LDA gives a 2D sheet of Hf2Pt2S3Se5 (Cm) (layer number N = 1) (remark: doubtful: it includes the strain energy of another functional's geometry) a formation energy from the elements of -0.81 eV/atom.
HSE predicts that Ti3CrCN3 (R3m) has a D(E) averaged from about 0.4 eV below to about 0.4 eV above EF of 0.218 states/eV per atom, a spin polarization near EF of -30.74 % and a max. atomic spin moment ms of 2.436 Bohr magnetons.
r2SCAN+rVV10 gives Sn substituting for Hf in HfTe3 (P21/m) (12.5% Sn) an a of 5.926 angstrom, a unit cell dimension b of 3.918 angstrom, a c-axis lattice parameter of 10.21 angstrom, an average distance from the dopant site to its 8 nearest neighbors of 3.154 angstrom and a relative change in mean atomic volume of 1.106 %.
r2SCAN+D3(BJ) predicts that Bi3Sb3Se2Te7 (P1) has an a of 4.281 angstrom, a unit cell dimension b of 10.61 angstrom and a c-axis lattice parameter of 11.34 angstrom.
GGA-PBEsol predicts that a (001)-cut slab of Mg2Zr2Zn (~10 Å thick, indexed on the ordered crystal's axes, outermost Mg replaced by In) has a calculated energy band gap of 0.00 eV.
r²SCAN gives neutral interstitial bismuth (Bi_i) in NaLi2BiBr6 (R3) (40-atom supercell, elemental reference states) a ΔEf of 2.55 eV.
r²SCAN gives bismuth replacing germanium (BiGe) in La3Al4Ge2 (C2/m) (1-in-6 replacement) a D(E) averaged from about 0.4 eV below to about 0.4 eV above EF of 0.338 states/eV per atom.
HSEsol gives the (010) surface of La5CoAu2 (Pbam) (12.4 Å film) (remark: doubtful: it includes the strain energy of another functional's geometry) a γ_surf of 0.82 J/m².